Simulation summary

r²SCAN predicts that Zr10IrSb5 (I422) has a mean Bader basin volume (Zr) of 17.3 Å³, a mean Bader basin volume (Ir) of 27.0 Å³ and a mean Bader basin volume (Sb) of 29.6 Å³.
r2SCAN+U predicts that beta-manganese tetraborate has a mean Bader basin volume (Mn) of 10.2 Å³, a mean Bader basin volume (B) of 1.2 Å³ and a mean Bader basin volume (O) of 11.3 Å³.
r²SCAN predicts that orthorhombic Sm₃Mn₄Sn₄ intermetallic (Immm, No. 71) has a mean Bader basin volume (Sm) of 20.7 Å³, a mean Bader basin volume (Mn) of 17.1 Å³ and a mean Bader basin volume (Sn) of 31.1 Å³.
r2SCAN+rVV10 predicts that monoclinic cesium iron zirconium selenide (CsFeZrSe₃) (P2₁/m, No. 11) has a mean Bader basin volume (Cs) of 36.3 Å³, a mean Bader basin volume (Fe) of 13.6 Å³, a mean Bader basin volume (Zr) of 13.8 Å³ and a mean Bader basin volume (Se) of 32.7 Å³.
r²SCAN gives orthorhombic Hf₃NiIr₂GaAl₂ (Amm2, No. 38) a mean Bader basin volume (Hf) of 13.2 Å³, a mean Bader basin volume (Ni) of 21.3 Å³, a mean Bader basin volume (Ir) of 26.5 Å³, a mean Bader basin volume (Ga) of 15.8 Å³ and a mean Bader basin volume (Al) of 8.8 Å³.
r²SCAN predicts that orthorhombic Li₄CuNBr₂ (Immm, No. 71) has a mean Bader basin volume (Li) of 3.7 Å³, a mean Bader basin volume (Cu) of 21.6 Å³, a mean Bader basin volume (N) of 20.9 Å³ and a mean Bader basin volume (Br) of 40.1 Å³.
r2SCAN+rVV10 gives La6Mg2ON (Fm-3m) a mean Bader basin volume (La) of 29.6 Å³, a mean Bader basin volume (Mg) of 32.2 Å³, a mean Bader basin volume (O) of 13.3 Å³ and a mean Bader basin volume (N) of 14.7 Å³.
r2SCAN+rVV10 gives Ba3Pd4Bi4 (Immm) a mean Bader basin volume (Ba) of 28.1 Å³, a mean Bader basin volume (Pd) of 25.8 Å³ and a mean Bader basin volume (Bi) of 32.7 Å³.
r²SCAN gives cubic CaYAgAl intermetallic (F4̄3m, No. 216) a mean Bader basin volume (Ca) of 14.2 Å³, a mean Bader basin volume (Y) of 18.5 Å³, a mean Bader basin volume (Ag) of 31.2 Å³ and a mean Bader basin volume (Al) of 34.1 Å³.
r²SCAN gives monoclinic silver niobium sulfide (Ag₇NbS₆) (Pc, No. 7) a mean Bader basin volume (Ag) of 19.9 Å³, a mean Bader basin volume (Nb) of 13.0 Å³ and a mean Bader basin volume (S) of 24.2 Å³.
r²SCAN gives cubic ZrNi₄Zn intermetallic (F4̄3m, No. 216) a mean Bader basin volume (Zr) of 12.9 Å³, a mean Bader basin volume (Ni) of 12.4 Å³ and a mean Bader basin volume (Zn) of 13.0 Å³.
r²SCAN predicts that tetragonal CaY₂Al intermetallic (P4/mmm, No. 123) has a mean Bader basin volume (Ca) of 20.5 Å³, a mean Bader basin volume (Y) of 32.9 Å³ and a mean Bader basin volume (Al) of 35.9 Å³.
r2SCAN+rVV10 predicts that GeSb2Se4 (R3m) has a mean Bader basin volume (Ge) of 20.0 Å³, a mean Bader basin volume (Sb) of 22.4 Å³ and a mean Bader basin volume (Se) of 29.2 Å³.
r²SCAN predicts that ZrPt5Ga (P4/mmm) has a mean Bader basin volume (Zr) of 11.3 Å³, a mean Bader basin volume (Pt) of 18.6 Å³ and a mean Bader basin volume (Ga) of 10.2 Å³.
r2SCAN+rVV10 predicts that Sr2US4 (Pbam) has a mean Bader basin volume (Sr) of 19.1 Å³, a mean Bader basin volume (U) of 19.9 Å³ and a mean Bader basin volume (S) of 32.0 Å³.
r2SCAN+rVV10 predicts that hexagonal Ta₂SeS₃ (P6̄m2, No. 187) has a mean Bader basin volume (Ta) of 12.9 Å³, a mean Bader basin volume (Se) of 25.4 Å³ and a mean Bader basin volume (S) of 23.6 Å³.